SrLaPrCo₂ThO₈ (space group No. 99) / DFT-HSE06 (remark: 4f moments left out) / highest magnetic moment on any atom: 2.51 μ_B / Js: 0.00 T / energy gain of the FM state over the most stable alternative spin configuration: -96 meV per magnetic atom
Sc₆VO₁₂ (space group No. 148) / DFT-r2SCAN / highest magnetic moment on any atom: 0.11 μ_B / Js: 0.06 T / unsigned degree of spin polarisation at EF: 91 % / energy gain of the FM state over the most stable alternative spin configuration: 28 meV per magnetic atom
UNi₂P₂ (space group No. 139) / DFT-r2SCAN / highest magnetic moment on any atom: 2.16 μ_B / Js: 0.00 T / unsigned degree of spin polarisation at EF: 0.00 % / energy gain of the FM state over the most stable alternative spin configuration: -39 meV per magnetic atom
Ag₁₄RhI₃F₁₂ (space group No. 12) / r2SCANh / highest magnetic moment on any atom: 1.52 μ_B / Js: 0.05 T
Ni₁₀Co₅O₁₆ (space group No. 166) / r2SCAN+U (remark: the magnetic order is undecided) / highest magnetic moment on any atom: 2.58 μ_B / Js: 0.04 T / energy gain of the FM state over the most stable alternative spin configuration: -87 meV per magnetic atom
Gd7Cu16TaO32 (space group C2) / r2SCAN+U (remark: the magnetic order is undecided) / highest magnetic moment on any atom: 6.89 μ_B / Js: 1.12 T / energy gain of the FM state over the most stable alternative spin configuration: 0.0 meV per magnetic atom
FePt4Cd (space group P4/mmm) / DFT-r2SCAN (remark: the magnetic order is undecided) / highest magnetic moment on any atom: 3.41 μ_B / Js: 0.52 T / unsigned degree of spin polarisation at EF: 31 % / energy gain of the FM state over the most stable alternative spin configuration: 0.0 meV per magnetic atom
MnAl7Nb8O31F (space group Pm) / DFT-r2SCAN (remark: the magnetic order is undecided) / highest magnetic moment on any atom: 3.85 μ_B